First-principles data

| compound | space group | case | method | remark | result |
|---|---|---|---|---|---|
| HfN | - | (11-20) film, about 8 Å thick | BEEF-vdW | - | calculated bandgap 0.00 eV |
| VIr₃ | Pm3̄m, No. 221 | vanadium-site Na, 1/8 substitution | r2SCAN | - | a 3.817 Å; doped-site bond distance d_avg, averaged over the 12 nearest neighbours 2.759 Å; lattice volume change on a per-atom basis 0.619 % |
| GeSiN₂O | Pc, No. 7 | N-site P (site 1 of 4), 1/16 substitution | r2SCAN+D3(BJ)-ATM | doubtful: it includes the strain energy of another functional's geometry | substitutional energy 3.83 eV |
| ZrIr₂In | I4/mmm, No. 139 | - | v2-sregTM | - | DOS near E_F (about ±0.2 eV) 0.248 states/eV per atom; Fermi-surface average of v_F 8.115 10⁵ m/s |
| ScGe | Pnma, No. 62 | Ge-site Pb, Pb doping level: 25% | LDA | - | DOS near E_F (about ±0.4 eV) 0.569 states/eV per atom |
| CdHg₂S₃ | I4̄m2, No. 119 | neutral S vacancy (next to 2 Cd and 2 Hg), supercell size: 30 atoms, reference: pure elements | LDA | doubtful: it includes the strain energy of another functional's geometry | ΔE_f 2.42 eV |
| Zr₃NbS₈ | R3̄m, No. 166 | neutral S self-interstitial, supercell size: 24 atoms, reference: pure elements | PET-OMat-S (machine-learned potential) | doubtful: it includes the strain energy of another functional's geometry | ΔE_f 1.16 eV |
| Hf₃Ge₂ | P4/mbm, No. 127 | Hf-site Sr (4-fold site), 1/18 substitution | r2SCAN+SOC | doubtful: it includes the strain energy of another functional's geometry | substitutional energy 3.09 eV |